First-principles data

Calculations on an O vacancy with added 2 H (charge +4; 0.3 Å into the amorphous HfO2 from the interface; nearest its centre are H at 2.2 Å, O at 2.3 Å and O at 2.3 Å) in a stack of HfO$_2$ on SiO$_2$ (both amorphous) with PBEsol on HSE06 geometries (remark: atoms' shifts narrowly missed their lab check; one small model of the interface; includes a wider rearrangement of the stack; an unsure alignment; the passivant doesn't stay bonded at the defect) yield an initial-state O 1s binding-energy shift caused by the defect (one atom 3.0 Å from the defect's centre, the 3rd highest in value of 3 sorts there) of 1.11 eV, an initial-state O 1s binding-energy shift caused by the defect (one atom 3.0 Å from the defect's centre, the 2nd highest in value of 3 sorts there) of 1.90 eV, an initial-state O 1s binding-energy shift caused by the defect (one atom 3.0 Å from the defect's centre, the highest in value of 3 sorts there) of 2.56 eV, an initial-state O 1s binding-energy shift caused by the defect (mean over 2 atoms 3.1 Å from the defect's centre) of 1.43 eV, an initial-state Hf 4f binding-energy shift caused by the defect (one atom 3.2 Å from the defect's centre) of 1.40 eV and an initial-state Si 2p binding-energy shift caused by the defect (one atom 3.4 Å from the defect's centre) of 1.17 eV.

With PBEsol (partly with r²SCAN force constants) + T-matrix and Boltzmann transport, we obtain for interstitial C in β-Si3N4 [P63/m] (charge -2, no free-carrier scattering, 1e20 defects/cm³, averaged over directions) (remark: the same calculation in r2SCAN missed its lab check on dopants that give free carriers; the defect's scattering is probably a little low; this method makes the pure crystal's conductivity far too high; a defect's relative effect may be much too large) a reduction of the lattice thermal conductivity at 300 K of 55 %.

With r²SCAN+rVV10, we obtain for bare Ru(10$\bar{1}$0) following hydrogen adsorption, 6.5 × 10¹⁴ cm⁻² H added (in-plane supercell area: 0.92 nm2) (remark: its electronic state is in doubt; r2SCAN+rVV10's magnetism here may be an artefact) a mean Bader charge before the modification (surface Ru bonded to 1 H of the added atoms) of -0.04 e, a mean Bader charge after the modification (surface Ru bonded to 1 H of the added atoms) of 0.07 e, a mean length of the intact back bonds to Ru before the modification (surface Ru bonded to 1 H of the added atoms) of 2.627 Å and a mean length of the intact back bonds to Ru after the modification (surface Ru bonded to 1 H of the added atoms) of 2.642 Å.

Calculations on the reaction Zr(NMe2)4 → Zr(NMe2)3* + NMe2* (dissociative adsorption) on clean m-ZrO$_2$($\bar{1}$11) (computational cell spanning 1.33 nm^2) with rev-vdW-DF2//r²SCAN+rVV10 (remark: not checked against measurements; other bonds change too) yield a reaction energy (from the separated reactants to the product) of -2.51 eV.

With r²SCAN with HSE06 band edges, we obtain for niobium incorporated on the indium sublattice in ordered In$_{0.25}$Al$_{0.75}$P [P$\bar{4}$3m] (alloy with an ordered atomic arrangement) (remark: less sure for a partly filled d or f shell; the host's gap may be too narrow) a transition level above valence band (+2/+1) of 0.47 eV, a transition level below conduction band (+2/+1) of 1.93 eV, a transition level above valence band (+1/0) of 1.02 eV and a transition level below conduction band (+1/0) of 1.38 eV.

Calculations on an O atom (bonded to 2 In and 1 Zn; 2.79 Å from the defect) at an O vacancy holding one H (charge +1; as H on metal; the missing O was bonded to 1 In, 1 Ga and 1 Zn; nearest metals Ga at 1.7 Å, In at 2.3 Å, Zn at 2.4 Å, In at 3.3 Å and Zn at 3.3 Å) in amorphous InGaZnO_x (In/Ga/Zn molar ratio 2/1/2) with r2SCAN meta-GGA (remark: such values missed their lab check; a learned potential made the glass) yield a quadrupole coupling C_Q of ¹⁷O of 5.45 MHz and a field-gradient asymmetry η of 0.55.

Calculations on the reaction Sn-O + NH3 → Sn-NH2 + H-O of one molecule with one Sn-O bond in SnO$_2$ glass (for one 2.05 Å Sn–O bond chosen for its low-energy transition state, attacked Sn coordinated by 5 O, leaving O by 3 Sn, Sn–O–Sn angles 106° and 126° to that bond) with r²SCAN+rVV10 (remark: this method missed its lab check on reaction energies; a learned potential made the glass; other bonds change too; the search is unsure in glasses with a metal; the attacked bond doesn't fully break) yield a reaction energy (from the free gas and the empty glass, negative if favourable) of -0.18 eV.

With r2SCAN meta-GGA, we obtain for the complex formed by silicon incorporated on the hafnium sublattice and tungsten incorporated on the hafnium sublattice in monoclinic HfO$_2$ [P2$_1$/c] (lowest formation energy configuration for each q) (remark: not checked against measurements) a relaxation volume (charge +1, Fermi level at the valence band top) of -4.7 Å³ and a relaxation volume (charge +1, Fermi level at the conduction band bottom) of -3.8 Å³.

Calculations on the complex formed by a substitutional gold atom and an iron interstitial defect in Si (lowest formation energy configuration for each q) with HSE06 hybrid DFT (remark: the spin is unsure) yield a lowest principal value of the elastic dipole (positive if it expands the crystal) (charge +1, Fermi level at the valence band top) of -0.1 eV, a middle principal value of the elastic dipole (positive if it expands the crystal) (charge +1, Fermi level at the valence band top) of 2.9 eV and a highest principal value of the elastic dipole (positive if it expands the crystal) (charge +1, Fermi level at the valence band top) of 13.1 eV.

Calculations on the reaction In* + 3 F* + 3 H2O(g) → In vacancy + In(OH)3(g) + 3 HF(g) at a top In atom (originally bonded to 3 O and 3 F) on F-covered bixbyite In$_2$O$_3$(111) with 3.4 F atoms per nm² (in-plane supercell area: 1.78 nm2) with r²SCAN+rVV10 (remark: this method missed its lab check on which materials etch) yield an overall reaction energy per atom removed of 7.54 eV.

Calculations on an O atom (bonded to 2 In and 1 Zn at 1.93 to 2.14 Å) in amorphous InGaZnO_x (In/Ga/Zn molar ratio 2/1/3) (no defects, quench #3) with LAK on r²SCAN geometries (remark: such values missed their lab check; a learned potential made the glass) yield a quadrupole coupling C_Q of ¹⁷O of 4.41 MHz.

With r²SCAN with HSE06 band edges, we obtain for Au on Ti's site in Pb2ZrTiO6 [R3m] a zero phonon line (electron capture at charge -1) of 2.04 eV, a relaxation energy (electron capture at charge -1) of 1.43 eV and a classical barrier to nonradiative capture (electron capture at charge -1) of 0.07 eV.

Calculations on one He atom in WO$_3$ glass (lowest-energy interstitial site of one cell, centre 3.51 Å from the nearest pristine host atom, shortest contact with the host He···O 3.50 Å) with PBE0-D3(BJ) on r²SCAN+rVV10 geometries (remark: not checked against measurements; a learned potential made the glass; its cells are open ones, with large voids) yield a solution energy (from the free gas, negative if bound) of -0.04 eV.

With HSE06 hybrid DFT, we obtain for a Ga atom (bonded to 4 O at 1.87 to 1.92 Å; 3.3 Å from the defect's centre; 0.5 Å into the amorphous InGaZnO4 from the interface) at a Ga vacancy with added 2 H (charge +1; 2.0 Å into the amorphous InGaZnO4 from the interface) in a stack of Al$_2$O$_3$ on InGaZnO$_4$ (both amorphous) (remark: one small model of the interface; includes a wider rearrangement of the stack) an intrinsic-atomic-orbital (IAO) charge of Ga (ground state) of 1.05 e.

With HISS, we obtain for interstitial hydrogen in amorphous indium gallium oxide (In:Ga = 1:2) (E$_F$ at CBM, ½H$_2$ as reference state, 180-atom structure no. 8) (remark: a learned potential made the glass; the activation energy is too high, to judge by measurements) a lowest formation energy plus long-range migration barrier (charge +1) of 0.96 eV.

Calculations on gold incorporated on the silicon sublattice in zinc-blende Si$_{0.5}$Ge$_{0.5}$ (an ordered alloy, charge +1, spin 1, about C1 symmetry, nucleus: Si with 4 Ge at 2.39 to 2.40 Å, 3.96 Å from the atom with the most spin) with HSE06 hybrid DFT (remark: the ground state is unsure) yield a net spin on the atom (in its Voronoi cell) of 0.039 electrons, a net s spin on the atom (in its PAW sphere) of 0.001 electrons, a net p spin on the atom (in its PAW sphere) of 0.011 electrons and a net d spin on the atom (in its PAW sphere) of 0.003 electrons.